First-principles data

a Si vacancy with added 3 H near the interface of amorphous SiO2 on amorphous InGaZnO4, 1.8 Å into the amorphous SiO2 from interface 1; TASK (remark: one site in one model; a metastable level in HSE06; includes a wider rearrangement of the stack; the same calculation in HSE06 missed its lab check); Et − Ev (+3/+2), a-InGaZnO4: 1.20 eV; Et − Ev (+1/0), a-InGaZnO4: 0.20 eV